Computed values

With r2SCAN+rVV10, we obtain for tetrakis(dimethylamido)hafnium adsorbed on a full inhibitor layer of bis(dimethylamino)dimethylsilane (bound by SiMe2(NMe2)2 → SiC6H17N2* + ½ H2; 1.9 per nm²) on Ru (0001), bare (surface cell area 1.57 nm²) a shortest hafnium–hydrogen distance, from the molecule to an inhibitor of 3.22 angstrom, a Hf height of the precursor above the pristine layer's top heavy atom of 2.1 angstrom and a Bader net charge of the adsorbate of 0.00 e.

Calculations on the recoil ejection of HfF from the surface of initially bare monoclinic HfO2(-111), then modified (O replaced by 2 F: 0.8 per nm²) (kick along the outward normal to the group HfF as a whole with ligands that it shared with its neighbours, which has 5 Hf-O, 1 Hf-F and 1 F-Hf bonds to the surface and whose Hf lies 1.23 Å below the highest atom, 1.31 nm² cell at 0 K, one trajectory after a recoil of 19.28 eV) with r2SCAN molecular dynamics (remark: may be off, as the trajectory didn't conserve energy well) yield a HfF displacement along the outward normal at t = 146.69 fs of 3.51 angstrom, a HfF displacement along the outward normal at t = 186.24 fs of 4.03 angstrom, a HfF displacement along the outward normal at t = 226.66 fs of 4.51 angstrom, a HfF displacement along the outward normal at t = 275.3 fs of 5.01 angstrom and a HfF displacement along the outward normal at t = 327.47 fs of 5.50 angstrom.

Calculations on the As–N complex (As_Si–N_O) in quartz (SiO2) (P3_221, No. 154) (charge -1, spin 1/2, about C1 symmetry, nucleus: O with 2 Si at 1.60 to 1.61 Å, 4.4 Å from the atom with the most spin) with r2SCAN on HSE06 geometries (remark: this charge is never the stable one; in a test radical the isotropic part was over 25% off the all-electron value) yield a ¹⁷O hyperfine coupling (Axx + Ayy + Azz)/3 of -10.1 MHz and a uniaxial hyperfine constant b of the oxygen-17 nucleus (A∥ = a + 2b) of -1.05 MHz.

With r2SCAN+rVV10 on rescaled r2SCAN geometries, we obtain for O bound to the Si vacancy in Ni3Si (Pm-3m, No. 221) (remark: not checked against measurements) a log₁₀ cv for 50% O trapping at 100 °C (cv in vacancies per host atom) of -21.7, a log₁₀ cv for 50% O trapping at 400 °C (cv in vacancies per host atom) of -12.5 and a log₁₀ cv for 50% O trapping at 800 °C (cv in vacancies per host atom) of -8.3.

Calculations on the gas-phase ion-pair formation e⁻ + GeH2FCl → GeH2Cl⁺ + F⁻ + e⁻ with ωB97M-V//ωB97X-D3(BJ) (remark: not checked against measurements) yield a minimum energy thermochemically required for the reaction at 0 K of 9.96 eV.

With r2SCAN meta-GGA, we obtain for complex of one Si atom on an Os site and one Os vacancy in OsSi (Pm-3m, No. 221) (remark: not checked against measurements; its lowest form is 2 × Os vacancy plus Si interstitial; uses lower magnetic states in which it wasn't relaxed) an activation volume for migration of 3.2 Å3, an attempt frequency from Vineyard theory of 31 THz and a modulus of the transition state's imaginary vibrational frequency of 1.7 THz.

With RPBE on r2SCAN geometries, we obtain for Co migration by the vacancy mechanism in W (Im-3m) (on W's site, paired with a vacancy of W) (remark: the same calculation in r2SCAN missed its lab check on differences between solutes) an intrinsic diffusion activation energy (equilibrium vacancies) of 4.66 eV and a diffusion activation energy at constant vacancy concentration of 1.41 eV.

With HSE06 on r2SCAN geometries, we obtain for an O atom (bonded to 4 In at 2.13 to 2.24 Å) in amorphous In-Ga-Zn-O (In:Ga:Zn = 10:1:1) (defect-free, melt-quenched sample 4) (remark: such values missed their lab check; a learned potential made the glass) a ¹⁷O C_Q of -0.95 MHz.

With r2SCAN+rVV10//rev-vdW-DF2, we obtain for COOH adsorbed on Rh(111) with an Cl precoverage of 6.0 nm⁻² (supercell area of 1.01 nm²) (remark: the same calculation in rev-vdW-DF2 missed its lab check on clean surfaces; the slab's lower magnetic state isn't used) a formation energy relative to H2O(g), CH4(g) and H2(g) of 1.42 eV and a ΔΔE_ads vs. clean surface (positive = weaker binding) of 0.21 eV.

Calculations on an H atom (neighbours Ga at 1.57 Å (which has 3 O); nearest O at 2.73 and 2.77 Å) at an O vacancy holding one H (charge +1; as H on metal; the missing O was bonded to 1 In, 1 Ga and 2 Zn; nearest metals Ga at 1.9 Å, Zn at 2.4 Å, Zn at 2.5 Å, In at 2.8 Å and Ga at 3.3 Å) in a-InGaZnO4 cooled at a rate of 270 × 10¹² K/s with HSE06 on r2SCAN geometries (remark: such values missed their lab check, which had only other elements; a learned potential made the glass) yield a ²H quadrupole coupling constant C_Q of 0.078 MHz and a η (EFG) of 0.02.

Calculations on wurtzite GaN with Ca on 16.7% of the cation sites and Ti on 16.7% of the cation sites ((0001) film at -2% biaxial strain, one quasi-random Ga32Ca8Ti8N48 cell, single domain) with GGA-PBEsol (remark: not checked against measurements) yield an elastic tensor component C11 of 263 GPa, an elastic tensor component C12 of 136 GPa, an elastic tensor component C13 of 114 GPa, an elastic tensor component C33 of 263 GPa and an elastic tensor component C44 of 56 GPa.

Calculations on WCl5 adsorbate on hydroxylated hexagonal wurtzite ZnO(10-10) with surface densities of 3.0 nm⁻² terminal OH, 3.0 nm⁻² bridging OH and 3.0 nm⁻² H2O (coverage 0.75 × 10¹⁴ cm⁻², molecular state) with HSE06-D3//r2SCAN+rVV10 (remark: not checked against measurements; a bond of the surface opens) yield an E_slab+ads − E_slab − E_ads,free of -3.21 eV.

Calculations on bis(ethylcyclopentadienyl)ruthenium adsorbed on a full inhibitor layer of bis(dimethylamino)dimethylsilane (bound by SiMe2(NMe2)2 + H* → SiC4H12N* + C2H7N; 2.0 per nm²), less one molecule per cell, on amorphous TiO2 with 4.1 OH/nm² (surface cell area 1.46 nm²) with transition-state theory on r2SCAN+rVV10 (remark: not checked against measurements; one patch of a glass that a learned potential made; with estimated vibrations) yield an Arrhenius parameter Ea of molecular desorption at 250 °C of 0.90 eV, a log₁₀ of the Arrhenius prefactor for desorption of the intact molecule, in s⁻¹, at 250 °C of 18.2, a log10(k_des/s⁻¹) for molecular desorption at 150 °C of 7.5, a log10(k_des/s⁻¹) for molecular desorption at 250 °C of 9.6 and a log10(k_des/s⁻¹) for molecular desorption at 350 °C of 11.0.

With r2SCAN meta-GGA, we obtain for Al (Fm-3m, No. 225) (uniaxial tension along [111] superimposed on a constant hydrostatic pressure of 8 GPa, other stress components relaxed, stress and strain relative to the hydrostatic state) (remark: past the first instability in r2SCAN) a lateral strain ε_lat parallel to [1-10] at 35% axial extension of -4.0 %.

With CCSD(T)//ωB97X-D3(BJ), we obtain for the gas-phase dissociative ionization e⁻ + TiCl3(SMe) → TiCl3⁺ + SMe + 2 e⁻ (remark: not checked against measurements; some of this molecule's thresholds have a large triples correction) a minimum energy thermochemically required for the reaction at 0 K of 11.73 eV.

With transition-state theory on optB88-vdW//r2SCAN+rVV10, we obtain for tetrakis(dimethylamido)hafnium adsorbed on a full inhibitor layer of acetylacetone (enol) (bound by Hacac → C5H7O2* + H*; 2.6 per nm²) on clean (001) surface of C54-TiSi2 (surface cell area 1.57 nm²) (remark: not checked against measurements; the slab has a lower form; with estimated vibrations) a log10(k_des/s⁻¹) for molecular desorption at 150 °C of 10.0, a log10(k_des/s⁻¹) for molecular desorption at 250 °C of 11.8 and a log10(k_des/s⁻¹) for molecular desorption at 350 °C of 12.9.

Calculations on one Ti atom on free-standing pristine monolayer 1H-MoS2, at 2% biaxial tension with rev-vdW-DF2 on r2SCAN+rVV10 geometries (remark: not checked against measurements; assumes that the spin changes freely) yield an energy barrier for passing through the monolayer from the landing site of 0.92 eV.

Calculations on an isolated neutral B–Pt atom pair (lowest-lying state found, measured from the free-atom dissociation limit) with scalar-relativistic r2SCAN (remark: not checked against measurements; lacks spin-orbit coupling, which matters here) yield an interaction energy at a separation of 0.8 Å of 116.2 eV, an interaction energy at a separation of 0.9 Å of 65.84 eV, an interaction energy at a separation of 1 Å of 36.38 eV, an interaction energy at a separation of 1.1 Å of 18.84 eV, an interaction energy at a separation of 1.2 Å of 8.215 eV and an interaction energy at a separation of 1.3 Å of 1.745 eV.

With GGA-PBEsol, we obtain for interstitial N at the coincidence interface of B20 CoSi(001) with TiN(001) (Γ = 1/0.77 atoms/nm², 4:9 interface supercell, twisted by 0°, TiN lattice strained -2.4% and -2.4%) (remark: the same calculation in r2SCAN missed its lab check; an idealized interface, with no sites tried inside the TiN; the interface was relaxed in a higher electronic state) a Rice-Wang strengthening energy per solute atom (positive = strengthening, negative = embrittling), solute remaining on the CoSi surface of 0.33 eV.

With TASK on r2SCAN+rVV10 geometries, we obtain for a short-circuited IrAl(110)/HfO2(001)/IrAl(110) capacitor with a ferroelectric Pca2_1 film (8 cation monolayers, single-domain state, abrupt contacts to CsCl-type IrAl strained onto the film, P defined relative to centrosymmetric cubic fluorite) (remark: the same calculation in r2SCAN+rVV10 missed its lab check; sensitive to the k-mesh; includes any change in the interface's bonding) a change in electron Schottky barrier height on polarization reversal (P away from minus toward the electrode) of 0.00 eV.

With scalar-relativistic PBE0, we obtain for an isolated pair of neutral Se and Ba atoms (lowest electronic state found, relative to the separate atoms) (remark: not checked against measurements) an interaction energy at a separation of 2.2 Å of -2.133 eV and an interaction energy at a separation of 2.4 Å of -3.692 eV.

Calculations on AlN (P6_3mc, No. 186) (hexagonal wurtzite, tensile loading parallel to [10-11], cell otherwise free to deform) with r2SCAN meta-GGA (remark: not checked against measurements) yield a critical engineering strain εc at peak tensile stress of 20 %.

Calculations on a free-standing 0.31 nm thick (111) film of CoSi2 (Fm-3m) (3 atomic layers, both faces Si-terminated and cut 0.77 Å above the next Co layer, 300 K, current along [10-1]) with r2SCAN meta-GGA (remark: not checked against measurements) yield a ballistic conductance per width G/W at -0.2 eV relative to the Fermi level of 4.93 G₀/nm, a ballistic conductance per width G/W at -0.1 eV relative to the Fermi level of 4.64 G₀/nm, a ballistic conductance per width G/W at +0.1 eV relative to the Fermi level of 4.12 G₀/nm and a ballistic conductance per width G/W at +0.2 eV relative to the Fermi level of 3.87 G₀/nm.

Calculations on the reaction HI* → H* + I* on Mo(110) precovered with 6.2 I per nm² (1.12 nm² cell) with rev-vdW-DF2 (remark: this method missed its lab check on clean surfaces' barriers; the clean surface's value is doubtful) yield a ΔΔE_TS (covered − clean, each vs. gas phase) of 0.70 eV.

Calculations on the etch step (*O)(*Si)(*SiH)SiF + HF(g) + H2O(g) → (*O)(*SiH)SiF2 + *SiH + H2O(g) (HF breaking the Si-Si back bond, with H2O as the proton's relay; O inserted in one of its back bonds) on H/Si(100)-(2×1) with H-Si-Si-H dimers (cell area 1.18 nm²) with r2SCAN+rVV10 yield a Si–F distance of the newly created bond at the product geometry of 1.59 angstrom and a Si–H distance of the newly created bond at the product geometry of 1.47 angstrom.

Calculations on the reaction Pt(MeCp)(CH3)3* → Pt(MeCp)(CH2)(CH3)2* + H* on Si-terminated PtSi(011) (axes b < a < c) with rev-vdW-DF2 (remark: this method missed its lab check) yield a transition-state energy relative to the adsorbed reactant of 1.51 eV and a transition-state energy referenced to the vapour-phase reactant of 0.49 eV.

With transition-state theory on RPBE, we obtain for a single Mo adatom on Co(0001) with In in a quarter of its top layer (remark: not checked against measurements; the adatom is metastable, as it's lower once it enters or rearranges the surface; the added element's arrangement is assumed; the prefactor is assumed, and may be tenfold off) a surface exchange rate per path for the adatom at 25 °C of 9.6e-09 s⁻¹, a surface exchange rate per path for the adatom at 100 °C of 0.00012 s⁻¹, a surface exchange rate per path for the adatom at 250 °C of 5.5 s⁻¹ and a surface exchange rate per path for the adatom at 400 °C of 2100 s⁻¹.

Calculations on the reaction [C5H7O2]* + MoCl5 → Cl* + [C5H7O2]MoCl4 at a full inhibitor layer of acetylacetone (enol) (bound by Hacac + NH2* → C5H7O2* + NH3; 3.4 per nm²) on a-Si3N4 surface bearing 4.3 NH2 groups and 4.3 NH groups per nm² (1.16 nm² slab cell, gas phase at 10 Pa) with transition-state theory on rev-vdW-DF2//r2SCAN+rVV10 (remark: not checked against measurements; a higher saddle may lie on the way; from a constrained structure, not a true saddle; its edge-sharing tetrahedra may be unusually reactive; one patch of a glass that a learned potential made; the slab has a lower form; with estimated vibrations) yield an Ea(from adsorbed state, 400 °C) in the Arrhenius rate law of 4.02 eV, a log10 of the rate constant from the adsorbed state in s⁻¹ at 400 °C of -16.9, a log10(k_rev/s⁻¹) at 400 °C of -7.6 and a log10 of the reaction probability per impingement at T = 400 °C of -26.3.

With HSE06 on r2SCAN geometries, we obtain for an O atom (bonded to 3 In and 1 Ga; 3.81 Å from the defect) at an O vacancy (charge +2; the missing O was bonded to 3 In and 1 Zn; nearest metals In at 2.2 Å, In at 2.2 Å, In at 2.4 Å, Zn at 2.9 Å and In at 3.6 Å) in amorphous In-Ga-Zn-O (In:Ga:Zn = 2:1:1) (remark: such values missed their lab check; a learned potential made the glass; includes a lasting rearrangement of the glass) a ¹⁷O C_Q of 2.65 MHz.

With PBE0-D3(BJ), we obtain for gaseous Li(OMe) a molecular dipole of 5.28 D, an energy of the highest-lying occupied molecular orbital of -5.67 eV, a calculated HOMO–LUMO gap of 4.67 eV, a zero-point vibrational correction of 108.2 kJ/mol, a S°_298 of 252 J/(mol K) and a harmonic IR peak position of the most intense band of 1283 1/cm.

With r2SCAN with semicore states, we obtain for an In atom (bonded to 4 O at 2.07 to 2.09 Å) in a-In-Zn-O (cation ratio In:Zn = 1:3) (defect-free, melt-quenched sample 1) (remark: such values missed their lab check, which had only other elements; a learned potential made the glass; the sign means little, as η is near 1) a C_Q (e²qQ/h) of ¹¹⁵In of -154 MHz.

With HSE06 on r2SCAN geometries, we obtain for the nearest metal to an H on metal at interstitial H (charge -1) in amorphous In-Ga-Zn oxide (In:Ga:Zn = 5:1:3) (remark: such values missed their lab check, which had only other elements; a learned potential made the glass; some sites include a lasting rearrangement of the glass; most sites probably have a lower form) a site-averaged magnitude of C_Q for ¹¹⁵In (9 sites with In in that position) of 240 MHz, a magnitude of the ¹¹⁵In NQCC C_Q, lowest of 9 In-occupied sites of 122 MHz, a ¹¹⁵In nuclear quadrupole coupling constant C_Q (absolute value, maximum over 9 indium sites) of 379 MHz and a ¹¹⁵In NQCC (C_Q) magnitude scatter (1σ, N = 9 In sites) of 81 MHz.